Computed values

At the HSE06-D3(BJ)//r²SCAN+rVV10 with a ωB97M-V cluster correction level, the reaction O-H* + O-Sn(iPr)(NMe2)2* → (O)2Sn(iPr)(NMe2)* + HNMe2 (later ligand exchange; following O-H* + Sn(iPr)(NMe2)3 → O-Sn(iPr)(NMe2)2* + HNMe2; the grafted Sn is bonded to one O of the surface) on a-SiO2 (4.1 OH/nm²) (1.45 nm² cell) (remark: r2SCAN+rVV10 missed its lab check on barriers; may be largely strain; one patch of a glass that a learned potential made) shows a reaction barrier of 0.19 eV, an activation barrier for the reverse reaction, starting from the adsorbed products of 0.47 eV and an overall barrier for reaction and desorption, taken as the largest uphill energy difference from any earlier to any later state of 0.73 eV.